Calculated properties

TASK on r²SCAN geometries run on tetragonal SnO2 (P42/mnm) with 4.17% of the Sn atoms replaced by V (1.1×10²¹ cm⁻³), neutral dopants in a periodic supercell, undoped r2SCAN lattice parameters, without SOC (remark: not checked against measurements; one dopant per cell can't show mixed charge states) finished: free carriers per dopant in the host bands = 0.00
r²SCAN+rVV10 run on acetylacetone (enol) adsorbed on bare rutile GeO2(110), coverage 0.93 per nm², intact (remark: at best metastable, as a reacted form is lower in r2SCAN+rVV10) finished: total Bader charge summed over the adsorbate atoms, net of nuclear charge = 0.12 e, E_vac(after adsorption) − E_vac(before adsorption) = -1.77 eV
PBEsol on HSE06 geometries run on alpha-Al2O3 (R-3c), Ga on Al's site next to Mg on Al's site, charge +1, spin 1, about C1 symmetry, nucleus: Al with 6 O at 1.82 to 1.99 Å, 6.59 Å from the atom with the most spin finished: e²qQ/h of ²⁷Al = -2.85 MHz, Voronoi spin population of the atom = -0.004 electrons
r2SCAN run on amorphous indium-gallium oxide (2:1 In:Ga), O atom (bonded to 4 In; 3.26 Å from the defect) at interstitial H (charge +1; as a hydroxyl; nearest metals In at 2.5 Å, In at 2.6 Å, In at 2.8 Å, Ga at 2.9 Å and In at 3.0 Å) (remark: not checked against measurements; a learned potential made the glass; includes a lasting rearrangement of the glass; without the cell's charged background, about 0.2 eV higher per unit of positive charge; with the core hole its sign may differ) finished: O 1s binding energy shift without final-state effects, relative to the O average in the defect-free film = 0.05 eV, initial-state O 1s core-level shift (CLS) from the same atom's binding energy in the pristine structure = -0.05 eV